First-principles data

Compound; Space group; System; Functional; Remark; Result
scheelite-type CaZnF4; -; Ca vacancy (V_Ca), in the growth that favours it most; r2SCAN with HSE06 band edges; -; formation energy with Fermi level in mid gap -1.08 eV
silicon carbide (SiC); P63mc, hexagonal; C vacancy (V_C), site 2a at 0 0 0.17; r2SCAN with HSE06 band edges; further charges may be stable; emission width at 300 K (hole capture at charge +1) 0.36 eV
cubic boron arsenide; -; Be-vacancy pair (Be_B–V_As); DFT-r2SCAN; "Be_B–v_As can rearrange into a lower defect; v_As(+1) can rearrange into a lower defect"; binding energy (positive if they attract) (Be_B(-1) + v_As(+1) → Be_B–v_As(0)) 1.35 eV
ordered Sc0.125Ga0.875N; Cm, monoclinic; -; DFT-r2SCAN; -; energy of formation -0.77 eV per atom
Sc2Rh5ZnB2(100) surface; P4/mbm, tetragonal; B termination above Rh; DFT-r2SCAN; -; work function 4.85 eV
YCoGa(101) surface; Pnma, orthorhombic; Y termination above YGa; DFT-r2SCAN; -; work function 3.09 eV
Ba2AgGa; R3m, rhombohedral; -; r2SCAN+rVV10; -; "nearest neighbours (Ag–Ga) 2.73 Å; nearest neighbours (Ba–Ag) 3.43 Å; nearest neighbours (Ba–Ga) 3.43 Å"
SrCuSb; P63/mmc, hexagonal; O atom occupying a Sb lattice site (O_Sb); r2SCAN+rVV10 with HSE06 band edges; -; "unpaired electrons (charge 0) 1; unpaired electrons (charge -1) 0.00"
Sr2YAg5S6; C2/m, monoclinic; N atom occupying a S lattice site (N_S), site 4i at 0.13 0 0.45; DFT-HSE06; further charges may be stable; "transition level above valence band (+1/-1) 0.29 eV; transition level below conduction band (+1/-1) 2.00 eV"
calcium hexaborate (CaB6O10); P21/c, monoclinic; neutral B vacancy (V_B), site 4e at 0.33 0.55 0.25, B-rich; DFT-r2SCAN; -; "unrelaxed formation energy 11.06 eV; change of net moment 1 μB"
Ca2BiO4(111) surface; Fd-3m, cubic; half a layer of Ca termination above Bi, from the bulk band edges; DFT-HSE06; -; electron affinity 2.97 eV
L12 NiPt3(110) surface; -; half a layer of NiPt termination above 2 Pt; DFT-r2SCAN; -; "outer atoms move out from slab middle (Ni) -0.28 Å; outer atoms move out from slab middle (Pt) -0.21 Å"